When CaCuIn2 (No. 63) is calculated with DFT (PBEsol), the formation enthalpy is -0.36 eV/atom.
When Mg3FeGe2O8 (No. 26) is calculated with HSE06, on the structure from r²SCAN+U, of the electrons alone, at long wavelengths, the birefringence is 0.053 and the refr. index is 1.764.
We ran r²SCAN+rVV10 on Pd5Te (No. 12) and found that its modulus of rigidity (G) is 39 GPa and its E is 107 GPa.
When Ti3Mn2In (No. 123) is calculated with r2SCAN meta-GGA, the intermediate-to-maximum principal plasma frequency ratio is 1, the solar absorptivity of a planar surface is 43 %, the visible light transmittance of a film 10 nm thick is 11 %, the plasmonic quality factor −ε1/ε2 at 633 nm is 0.00, the optical reflectance for 633 nm light is 57 % and the reflectance contrast between polarisations at 633 nm is 4 points.